Crystal; Symmetry; System; Functional; Remark; Result
quartz (silica); P3221, No. 154; oxygen-site vacancy (V_O), charge -1, spin 1/2, about C1 symmetry, nucleus: O with 2 Si at 1.61 to 1.63 Å, 4.23 Å from the atom with the most spin; HSE06; a lower, rearranged state exists; "¹⁷O isotropic hyperfine coupling constant -5.24 MHz; b(¹⁷O) in A∥ = a + 2b -0.82 MHz; ¹⁷O quadrupole coupling constant -5.23 MHz; EFG asymmetry (V_xx − V_yy)/V_zz 0.24; atomic spin population (Voronoi partitioning) 0.005 electrons; s-projected spin magnetization within the atom's PAW sphere 0.001 electrons"
monoclinic hafnium oxide; -; substitutional molybdenum impurity at the hafnium site (Mo_Hf), charge -3, spin 1/2, about C1 symmetry, nucleus: O with 2 Hf at 1.95 to 1.99 Å and 1 Mo at 2.04 Å, 2.04 Å from the atom with the most spin; PBEsol on HSE06 geometries; this charge is never the stable one; "¹⁷O isotropic hyperfine coupling constant -0.95 MHz; b(¹⁷O) in A∥ = a + 2b -9.42 MHz; ¹⁷O quadrupole coupling constant -2.57 MHz; atomic spin population (Voronoi partitioning) 0.065 electrons"